Simulation summary

At the GGA-PBEsol level, the band of the bend of NH bonded to Hf and Si (one mode per cell) at the reacting site after the step N-H* + N-Hf(NH2)3* → (N)2Hf(NH2)2* + NH3 (earlier: HfCl4 binds at N-H and loses Cl as HCl, then NH3 replaces the grafted group's Cl with NH2, releasing HCl (three times)) on β-Si3N4(0001) surface terminated with 6.0 NH2 and 6.0 NH per nm² (cell area 1.5 nm²) (remark: such values missed their lab check in r2SCAN+rVV10; the product may have lower forms) shows a harmonic vibrational wavenumber ν̃ of 1004 cm^-1.

At the r2SCAN+rVV10 level, the reaction Ti(NMe2)4 → Ti(NMe2)3* + NMe2* (dissociative adsorption) on bare Cu(100) (1.01 nm² cell) (remark: this method missed its lab check on barriers; crowded by its periodic images) shows a transition-state energy relative to the adsorbed state of 0.53 eV, a relative energy of the transition state (zero = separated reactants) of -1.31 eV, an activation energy for the back reaction of 0.06 eV and a max(Ej − Ei) over all states i and later states j of the reaction path of 0.53 eV.

At the r2SCAN on r2SCAN+rVV10 geometries level, the reaction Al-O + HCl → Al-Cl + H-O of one molecule with one Al-O bond in Al2SiO5 in non-crystalline form (3 typical bonds, averaged) (remark: the same calculation in r2SCAN+rVV10 missed its lab check on reaction energies; a learned potential made the glass; the search is unsure in glasses with a metal; many such bonds gave no path; at some sites the attacked bond doesn't fully break) shows an overall reaction energy from the free gas molecule and guest-free glass to the product (negative if downhill) of 1.86 eV.

At the r2SCAN+rVV10 level, a Pca2_1 ZrO2 (001) slab in vacuum (6 cation layers) (polar axis along c, 1×2 supercell, positive face with 2 added OH⁻ and negative face with 2 added H⁺, 1 substitutional Hf on Zr per 53 Å² cell, dopants in the middle layers) (remark: not checked against measurements) shows a layer-resolved mean bond-vector change on doping, cation layer 1 from the positive polar surface of 0.00 Å, a layer-resolved mean bond-vector change on doping, cation layer 2 from the positive polar surface of 0.00 Å, a layer-resolved mean bond-vector change on doping, cation layer 3 from the positive polar surface of 0.01 Å, a layer-resolved mean bond-vector change on doping, cation layer 4 from the positive polar surface of 0.01 Å, a layer-resolved mean bond-vector change on doping, cation layer 5 from the positive polar surface of 0.01 Å and a layer-resolved mean bond-vector change on doping, cation layer 6 from the positive polar surface of 0.00 Å.